compound, space group, case, functional, result
Ga₂ZrTe₄, "P3̄m1, trigonal", -, DFT (r2SCAN), magnetic moment per atom 0.0 μ_B/atom
Fe2TaGa, Fm-3m, no spin, DFT (r2SCAN), calculated density 11.95 g cm⁻³; atomisation energy per atom 5.18 eV/atom
CsBaBi, P-62m, -, r2SCAN+rVV10, modulus of rigidity (G) 9.1 GPa; modulus of elasticity 23.3 GPa
K2SiBr6, Fm-3m, -, r2SCAN+rVV10, calculated density 3.72 g cm⁻³; energy above the convex hull of competing phases 65 meV/atom; atomisation energy per atom 3.04 eV/atom
MnCoB, "Cmcm, orthorhombic", -, DFT (r2SCAN), calculated density 7.28 g cm⁻³; energy above the convex hull of competing phases 68 meV/atom; atomisation energy per atom 5.02 eV/atom; total DOS at the Fermi energy 0.40 per eV per atom
CsNaCd₂S₃, "R3m, rhombohedral", -, hybrid DFT (HSE06), calculated direct gap Eg^dir 2.14 eV; calculated density 4.11 g cm⁻³; energy above the convex hull of competing phases 63 meV/atom
CaYPdCu, "P4/nmm, tetragonal", -, DFT (r2SCAN), volume 22 Å³/atom
LiMgRuSn, "F4̄3m, cubic", -, DFT (r2SCAN), ΔEf -0.3 eV/atom